We ran DFT (PBEsol) on Ge2Sc2Se2Te3 (space group Cm) and found that its mean electron effective mass is 0.61 electron masses.
When Ag₂AuSn intermetallic (space group F4̄3m) is calculated with r2SCAN meta-GGA, the density of states within about 0.2 eV of the Fermi level is 0.227 states/eV per atom and the mean Fermi velocity is 10.86 10⁵ m/s.
We ran DFT (PBE) on an ultrathin sheet of InSbTe₃ and found that its calculated smallest direct gap is 1.036 eV.
We ran DFT (PBEsol) on scandium indium nitride (Sc₄In₃N₇) (space group Cm) and found that its volume is 11.8 Å³ per atom.
When LiAg₂Al intermetallic (space group P4/mmm) ((001)-plane biaxial strain: +1%) is calculated with BLYP, the density of states within about 0.2 eV of the Fermi level is 0.284 states/eV per atom, the mean Fermi velocity is 11.27 10⁵ m/s, the energy relative to the unstrained cell is 0.587 meV/atom and the mean in-plane stress, positive in tension is 0.889 GPa.
When Li2CaMgP2O8 (space group P-3) is calculated with SevenNet-0 (machine-learned potential), the shear modulus (Hill average) is 38.86 GPa, the Young's modulus (Hill average) is 101.3 GPa, the elastic constant C11 is 144.6 GPa, the elastic constant C12 is 74.02 GPa, the elastic constant C13 is 51.50 GPa and the elastic constant C33 is 134.8 GPa.
When cubic perovskite BaTiO₃ is calculated with DFT (PBEsol), the shear modulus (Hill average) is 116.5 GPa, the Young's modulus (Hill average) is 287.1 GPa, the elastic constant C11 is 314.6 GPa, the elastic constant C12 is 110.4 GPa and the elastic constant C44 is 127.3 GPa. When it is measured, the Young's modulus is 120 GPa (cubic, ceramic, above Tc), the C11 is 214 GPa (cubic), the C12 is 140 GPa (cubic) and the C44 is 108 GPa (cubic, single crystal, paraelectric phase). When BaTiO3 (tetragonal, P4mm) is measured, the shear modulus is 67 GPa (polycrystal, 293 K).
We ran r2SCAN meta-GGA on Y4AlGaN6 (space group Cm) (remark: doubtful) and found that its hole mass (harmonic mean over directions) is 2.676 m_e.
When HfTa2MoC4 (space group R3m) is calculated with DFT-LDA, the formation energy is -0.65 eV per atom.
We ran r2SCAN meta-GGA on titanium tin sulfide (TiSnS₄) (space group Cmmm) (remark: doubtful) and found that its density of states within about 0.2 eV of the Fermi level is 0.080 states/eV per atom.
When lanthanum rhodium arsenide (LaRhAs) (space group I4₁md) is calculated with DFT (PBEsol), the density of states within about 0.2 eV of the Fermi level is 0.539 states/eV per atom.
When MgZn2 (space group C2/c) is calculated with DFT (PBE) (remark: doubtful: it includes the strain energy of another functional's geometry), the formation energy is -0.01 eV per atom. Experiment gives MgZn2 (ε) a formation enthalpy of -32.7 kJ/mol, or -0.113 eV/atom.
When ordered W₀.₅Mo₁.₅N (space group Imm2) ((001)-plane biaxial strain: -1.5%) is calculated with DFT (PBEsol), the longest distance from W to its first shell of neighbours is 2.113 Å and the strain normal to the (001) plane is 1.984 %.
When HfVN2 (space group P-6m2) is calculated with TPSS, the density of states within about 0.2 eV of the Fermi level is 0.469 states/eV per atom and the mean Fermi velocity is 3.142 10⁵ m/s.
We ran rVV10 on PdPtSe₄O₁₀ (space group P1̄) ([001] axis strained uniaxially by +1.6%) and found that its calculated band gap is 0.73 eV.
When Pb3GeSn2 (space group Imm2) is calculated with r2SCAN meta-GGA, the longest distance from Sn to its first shell of neighbours is 2.931 Å.